DFT results

[HSE] Zn2BeS3 (Cmc21): net magnetization = 0.00 μ_B/atom
[r²SCAN] Ni7Pt4Te (P4/mmm): net magnetization = 0.41 μ_B/atom
[r²SCAN+rVV10] orthorhombic Cd2Cl6Ru (Pnnm): net magnetization = 0.00 μ_B/atom
[HSE] monoclinic SnO2 (tin dioxide) (P2_1/c): net magnetization = 0.00 μ_B/atom
[r²SCAN] monoclinic CLa47Ni15Zn (Cm) (remark: the magnetic order is undecided): net magnetization = 0.06 μ_B/atom
[r²SCAN+D4] orthorhombic NiSeTe (Pmn2_1): net magnetization = 0.00 μ_B/atom
[r²SCAN] Fe7Ni2 (P-3m1): net magnetization = 2.37 μ_B/atom
[r²SCAN+rVV10] trigonal CaCdF6Pb (P3m1): net magnetization = 0.00 μ_B/atom